Q: What does r2SCAN give for Th$_{3}$Tl$_{5}$ intermetallic [Cmcm, #63]?
A: The elastic stiffness C11 is 116 GPa, the elastic stiffness C12 is 59.2 GPa, the elastic stiffness C13 is 53.7 GPa, the elastic stiffness C22 is 114 GPa, the elastic stiffness C23 is 54.6 GPa and the elastic stiffness C33 is 123 GPa.

Task: estimate the r2SCAN result for Mg2Cu2Al3 [C2/m].
Answer: elastic stiffness C11 147 GPa, elastic stiffness C12 29.9 GPa, elastic stiffness C13 44.2 GPa, elastic stiffness C22 174 GPa, elastic stiffness C23 66.7 GPa and elastic stiffness C33 171 GPa

Task: estimate the r2SCAN result for calcium yttrium iridium germanide (CaYIrGe$_{2}$) [C2/m, #12].
Answer: elastic stiffness C46 22.1 GPa

Q: What does r2SCAN+rVV10 give for rubidium gold arsenide (Rb$_{5}$AuAs$_{2}$) [P6$_{3}$/mmc, #194] (remark: elastically unstable)?
A: The elastic stiffness C11 is 31.2 GPa, the elastic stiffness C12 is 15.3 GPa, the elastic stiffness C13 is 6.4 GPa, the elastic stiffness C33 is 45.0 GPa and the elastic stiffness C44 is -1.0 GPa.